DFT results

Compound & Space group & experiment & Functional & Result \\
\hline
AgFe3(SO4)2(OH)6 & R-3m & refractive index 1.8895 (argentojarosite, at 589 nm) & r²SCAN+U and HSE06 & electronic contribution to the dielectric constant 3.29; lattice contribution to the static dielectric constant 7.16; optical index n 1.81; Δn 0.074; reflectance in the transparent region below the gap 0.084; electronic polarizability 26.7 Å³ per formula unit \\
silicon monotelluride (SiTe) & C2 & - & HSE06 & electronic contribution to the dielectric constant 8.92; optical index n 2.99; Δn 0.505; reflectance in the transparent region below the gap 0.248; electronic polarizability 10.7 Å³ per formula unit \\
Sr2MoO5 & C2/m & - & r²SCAN & electronic contribution to the dielectric constant 3.22; lattice contribution to the static dielectric constant 6.77; optical index n 1.79; Δn 0.052; reflectance in the transparent region below the gap 0.081; electronic polarizability 14.0 Å³ per formula unit \\
dwornikite (NiSO4·H2O) & - & - & HSE06 & electronic contribution to the dielectric constant 2.72; optical index n 1.65; Δn 0.078; reflectance in the transparent region below the gap 0.060; electronic polarizability 7.48 Å³ per formula unit \\
CuGaI4 & I-4 & - & r²SCAN and r²SCAN+rVV10 & electronic contribution to the dielectric constant 4.87; lattice contribution to the static dielectric constant 1.31; optical index n 2.21; Δn 0.105; reflectance in the transparent region below the gap 0.141; electronic polarizability 28.4 Å³ per formula unit \\
Ag2(NO3)Cl & Pnma & - & HSE06 & electronic contribution to the dielectric constant 3.43; optical index n 1.85; Δn 0.127; reflectance in the transparent region below the gap 0.089; electronic polarizability 11.2 Å³ per formula unit \\
Ba2Hf3Se8 & C2/m & - & HSE06 & electronic contribution to the dielectric constant 6.23; optical index n 2.50; Δn 0.308; reflectance in the transparent region below the gap 0.183; electronic polarizability 59.8 Å³ per formula unit \\
MgMn2O12Si4 & C2 & - & HSE06 & electronic contribution to the dielectric constant 3.20; optical index n 1.79; Δn 0.125; reflectance in the transparent region below the gap 0.080; electronic polarizability 20.9 Å³ per formula unit \\
AgNb3O8 & Ibam & - & r²SCAN & electronic contribution to the dielectric constant 6.49; lattice contribution to the static dielectric constant 46.6; optical index n 2.55; Δn 0.105; reflectance in the transparent region below the gap 0.190; electronic polarizability 20.8 Å³ per formula unit \\
SSe2Zn3 & Cc & - & r²SCAN & electronic contribution to the dielectric constant 6.08; lattice contribution to the static dielectric constant 3.12; optical index n 2.47; Δn 0.002; reflectance in the transparent region below the gap 0.179; electronic polarizability 19.5 Å³ per formula unit \\
Ca3Cu2Mg2P4 & P-3m1 & - & r²SCAN & electronic contribution to the dielectric constant 9.27; lattice contribution to the static dielectric constant 6.98; optical index n 3.04; Δn 0.222; reflectance in the transparent region below the gap 0.256; electronic polarizability 37.9 Å³ per formula unit \\
vimsite (calcium metaborate dihydrate) & - & refractive index 1.585 (vimsite, at 589 nm, least principal value) & HSE06 & electronic contribution to the dielectric constant 2.55; optical index n 1.60; Δn 0.026; reflectance in the transparent region below the gap 0.053; electronic polarizability 8.59 Å³ per formula unit \\
Al4MgO7 & C2/c & Al4MgO7 (spinel, Fd-3m): refractive index 1.724 (at 589 nm, synthetic, alumina-rich) & r²SCAN & electronic contribution to the dielectric constant 2.69; optical index n 1.64; Δn 0.026; reflectance in the transparent region below the gap 0.059; electronic polarizability 11.6 Å³ per formula unit; highest polar LO phonon frequency 995 cm⁻¹ \\
AsS6Sb3 & Cmc2_1 & - & HSE06 & electronic contribution to the dielectric constant 7.68; optical index n 2.77; Δn 0.069; reflectance in the transparent region below the gap 0.221; electronic polarizability 44.5 Å³ per formula unit \\
SCBO (SrCu2(BO3)2) & I-42m & - & r²SCAN and HSE06 & electronic contribution to the dielectric constant 3.02; lattice contribution to the static dielectric constant 3.64; optical index n 1.74; Δn 0.238; reflectance in the transparent region below the gap 0.073; electronic polarizability 13.0 Å³ per formula unit \\
Rh2Te4Zn & Fd-3m & - & HSE06 & electronic contribution to the dielectric constant 14.9; optical index n 3.86; Δn 0.000; reflectance in the transparent region below the gap 0.346; electronic polarizability 34.2 Å³ per formula unit \\